Calculated properties

Ga5Al2SbAs6 (R3m) by PET-OMAD-S+D3(BJ) (machine-learned potential) -> isotropic shear modulus μ (Hill approximation) 35.68 GPa, E_VRH 91.02 GPa, elastic modulus C11 121.3 GPa, elastic modulus C12 43.08 GPa, elastic modulus C13 36.47 GPa, elastic modulus C33 133.2 GPa
In4PAsSb2 (P-42m, No. 111) by PET-OMAD-S (machine-learned potential) -> isotropic shear modulus μ (Hill approximation) 21.88 GPa, E_VRH 57.02 GPa, elastic modulus C11 67.37 GPa, elastic modulus C12 39.65 GPa, elastic modulus C13 38.28 GPa, elastic modulus C33 67.74 GPa
MnPt7 (Fm-3m, No. 225) by MACE-MPA-0 (machine-learned potential) (remark: not the ground state) -> isotropic shear modulus μ (Hill approximation) 68.68 GPa, E_VRH 188.4 GPa, elastic modulus C11 308.8 GPa, elastic modulus C12 211.9 GPa, elastic modulus C44 86.76 GPa, ν_VRH 0.371
HfCu2Si2 (I4/mmm, No. 139) by SevenNet-0 (machine-learned potential) -> isotropic shear modulus μ (Hill approximation) 34.79 GPa, E_VRH 96.30 GPa, elastic modulus C11 161.1 GPa, elastic modulus C12 134.8 GPa, elastic modulus C13 106.9 GPa, elastic modulus C33 228.4 GPa
MgLu2Zn (Fm-3m, No. 225) by MACE-MPA-0 (machine-learned potential) -> isotropic shear modulus μ (Hill approximation) 28.04 GPa, E_VRH 70.63 GPa, elastic modulus C11 70.25 GPa, elastic modulus C12 38.28 GPa, elastic modulus C44 40.84 GPa, ν_VRH 0.260
PtAuAgIn (P42/mmc, No. 131) by SevenNet-0 (machine-learned potential) -> isotropic shear modulus μ (Hill approximation) 17.51 GPa, E_VRH 50.39 GPa, elastic modulus C11 154.5 GPa, elastic modulus C12 130.8 GPa, elastic modulus C13 125.0 GPa, elastic modulus C33 158.3 GPa
TiAgCu2 (Fm-3m, No. 225) by PET-OMAD-S (machine-learned potential) -> isotropic shear modulus μ (Hill approximation) 42.20 GPa, E_VRH 114.9 GPa, ν_VRH 0.362
Nb2RuN (P-6m2, No. 187) by PET-OMat-S (machine-learned potential) -> isotropic shear modulus μ (Hill approximation) 62.64 GPa, E_VRH 173.1 GPa, elastic modulus C11 330.0 GPa, elastic modulus C12 183.4 GPa, elastic modulus C13 176.7 GPa, elastic modulus C33 485.8 GPa
BaAlCuAs2 (I-4m2) by PET-OMAD-S (machine-learned potential) -> isotropic shear modulus μ (Hill approximation) 26.81 GPa, E_VRH 69.75 GPa, elastic modulus C11 126.9 GPa, elastic modulus C12 23.55 GPa, elastic modulus C13 35.34 GPa, elastic modulus C33 87.58 GPa
V5Mo3 (P4/mmm, No. 123) by MACE-MPA-0 (machine-learned potential) -> isotropic shear modulus μ (Hill approximation) 52.30 GPa, E_VRH 146.2 GPa, elastic modulus C11 390.6 GPa, elastic modulus C12 148.8 GPa, elastic modulus C13 164.3 GPa, elastic modulus C33 404.8 GPa
ZrAu2Al (P63/mmc, No. 194) by EAM (force field) -> isotropic shear modulus μ (Hill approximation) 13.76 GPa, E_VRH 39.40 GPa, elastic modulus C11 105.3 GPa, elastic modulus C12 92.52 GPa, elastic modulus C13 76.61 GPa, elastic modulus C33 172.1 GPa
Ni2CuGa3 (P-3m1, No. 164) by PET-OMat-S (machine-learned potential) -> isotropic shear modulus μ (Hill approximation) 30.02 GPa, E_VRH 83.76 GPa, elastic modulus C11 199.4 GPa, elastic modulus C12 111.4 GPa, elastic modulus C13 89.74 GPa, elastic modulus C33 217.9 GPa
MnCoNiAl (F-43m) by PET-OMat-S (machine-learned potential) -> isotropic shear modulus μ (Hill approximation) 81.00 GPa, E_VRH 209.2 GPa, elastic modulus C11 216.8 GPa, elastic modulus C12 142.5 GPa, elastic modulus C44 135.5 GPa, ν_VRH 0.291
HfGeTe (P4/nmm, No. 129) by DFT (PBEsol) -> isotropic shear modulus μ (Hill approximation) 67.54 GPa, E_VRH 167.0 GPa, elastic modulus C11 171.8 GPa, elastic modulus C12 75.61 GPa, elastic modulus C13 71.74 GPa, elastic modulus C33 169.4 GPa
Mn2FeNi9 (P-3m1, No. 164) by MACE-MPA-0 (machine-learned potential) -> isotropic shear modulus μ (Hill approximation) 100.6 GPa, E_VRH 258.7 GPa, elastic modulus C11 355.8 GPa, elastic modulus C12 135.3 GPa, elastic modulus C13 113.5 GPa, elastic modulus C33 375.4 GPa
Mn2GeTe4 (I-42m, No. 121) by SevenNet-l3i5 (machine-learned potential) (remark: doubtful: it relaxed to a cell whose proportions differ from the given one's by over 8%) -> isotropic shear modulus μ (Hill approximation) 8.38 GPa, E_VRH 22.12 GPa, ν_VRH 0.320, longitudinal acoustic velocity (polycrystalline average) 2.539 km/s, aggregate shear-wave velocity VS 1.307 km/s, Debye temperature from elastic constants 135.2 K
BaPb2SnTe4 (P2/m) by SevenNet-l3i5 (machine-learned potential) -> isotropic shear modulus μ (Hill approximation) 17.09 GPa, E_VRH 43.50 GPa, ν_VRH 0.273, longitudinal acoustic velocity (polycrystalline average) 2.877 km/s, aggregate shear-wave velocity VS 1.609 km/s, Debye temperature from elastic constants 159.8 K
MgZn3Ge4As8 (P1) by PET-OMat-S (machine-learned potential) -> isotropic shear modulus μ (Hill approximation) 32.61 GPa, E_VRH 81.89 GPa, maximum zone-centre phonon frequency ω_max of the modelled cell 301.1 cm^-1, ΔE_mix vs. Pna21 ZnGeAs2 and Pna21 MgGeAs2 4.911 meV per atom, ν_VRH 0.256, longitudinal acoustic velocity (polycrystalline average) 4.556 km/s
Pt8Ag (I4/mmm) by EAM (force field) -> isotropic shear modulus μ (Hill approximation) 63.39 GPa, E_VRH 176.4 GPa, elastic modulus C11 361.1 GPa, elastic modulus C12 206.8 GPa, elastic modulus C13 240.7 GPa, elastic modulus C33 333.8 GPa
Ba2SrAs2 (P-3m1, No. 164) by MACE-MPA-0 (machine-learned potential) -> isotropic shear modulus μ (Hill approximation) 9.67 GPa, E_VRH 25.77 GPa, elastic modulus C11 50.48 GPa, elastic modulus C12 28.43 GPa, elastic modulus C13 23.04 GPa, elastic modulus C33 21.31 GPa
Pb3CdSTe3 (R3m, No. 160) by PET-MAD-S 1.6 (machine-learned potential) -> isotropic shear modulus μ (Hill approximation) 18.14 GPa, E_VRH 47.92 GPa, elastic modulus C11 66.18 GPa, elastic modulus C12 35.28 GPa, elastic modulus C13 33.66 GPa, elastic modulus C33 63.23 GPa
Mg4Cd3O7 (I4/mmm, No. 139) by PET-OMAD-S (machine-learned potential) -> isotropic shear modulus μ (Hill approximation) 69.56 GPa, E_VRH 179.2 GPa, elastic modulus C11 264.9 GPa, elastic modulus C12 82.84 GPa, elastic modulus C13 90.20 GPa, elastic modulus C33 215.9 GPa
Na2Li2SrP2 (R-3m, No. 166) by MACE-MPA-0 (machine-learned potential) -> isotropic shear modulus μ (Hill approximation) 29.84 GPa, E_VRH 72.34 GPa, elastic modulus C11 93.82 GPa, elastic modulus C12 27.12 GPa, elastic modulus C13 18.49 GPa, elastic modulus C33 67.57 GPa
TaV2MoP4 (Pmm2, No. 25) by PET-OMat-S (machine-learned potential) -> isotropic shear modulus μ (Hill approximation) 118.8 GPa, E_VRH 292.6 GPa, ν_VRH 0.231, longitudinal acoustic velocity (polycrystalline average) 6.820 km/s, aggregate shear-wave velocity VS 4.034 km/s, Debye temperature from elastic constants 548.3 K